{"compound": "Ru(0001), with a full layer of H in fcc hollows", "system": "Br atom (bonded to 3 Ru of the surface) of reacted Br2 (split into 2 × Br (on Ru)), coverage 0.99 per nm²", "method": "r2SCAN+rVV10", "remark": "other products may be lower", "shortest bond length Br-Ru (to the surface) [Å]": 2.57, "longest bond length Br-Ru (to the surface) [Å]": 2.59, "height above the adsorbate-free surface's top heavy atom [Å]": 2.1}
{"compound": "low-density amorphous InGaZnO4 (5.53 g/cm³)", "system": "O atom (bonded to 1 Ga and 2 Zn at 1.80 to 1.97 Å), sample 1, generated by quenching, no defect introduced", "method": "r2SCAN with semicore states", "remark": "such values missed their lab check; a learned potential made the glass; the sign means little, as η is near 1", "quadrupole coupling C_Q of ¹⁷O [MHz]": 4.53}
{"compound": "alpha-quartz SiO2", "space_group": "P3221", "system": "As on Si's site next to Ge on Si's site, charge +1, atom: Ge with 4 O at 1.72 to 1.80 Å, part of the defect", "method": "PBEsol ΔSCF on r2SCAN geometries", "remark": "such values missed their lab check", "core-level Ge 2p binding-energy shift (relative to Ge on Si's site at charge 0) [eV]": 1.13}
{"compound": "monoclinic hafnium oxide", "space_group": "P21/c", "system": "cadmium incorporated on the hafnium sublattice (CdHf), overall spin moment 1 μB when the defect charge is -1, 0 μB when it is -2", "method": "DD-r2SCAN", "remark": "one charge is never the lowest (negative U); such values missed their lab check", "vertical emission energy if radiative (electron capture at charge -1) [eV]": 3.66, "vertical photoionization energy (electron release from charge -2) [eV]": 6.07}
{"compound": "gaseous Se(OMe)", "system": "name: methoxoselenium", "method": "binary-encounter-Bethe (BEB) theory on Hartree-Fock orbitals with an ωB97M-V threshold", "remark": "not checked against measurements", "peak total electron-impact ionization cross section [Å²]": 8.08, "electron energy at the peak of the ionization cross section [eV]": 73}
{"compound": "silicon", "system": "platinum on a lattice site (PtSi), charge +1, spin 1/2, about C3v symmetry, nucleus: Pt with 4 Si at 2.36 to 2.37 Å, part of the defect, 2.37 Å from the atom with the most spin", "method": "HSE06", "remark": "transition-metal guests' couplings missed their lab check; much of the isotropic part may be the PAW potential's error; the orbital term is left out, and may be large", "isotropic ¹⁹⁵Pt hyperfine coupling a [MHz]": -266}
{"compound": "reaction of IrH(CO)4 with HCOOH to form Ir(HCOO)(CO)4 and H2 in the gas phase", "method": "CCSD(T)//ωB97X-D3(BJ)", "remark": "the same calculation in ωB97M-V missed its lab check on transition metals' reaction enthalpies", "reaction enthalpy at 298 K [kJ/mol]": 55.7}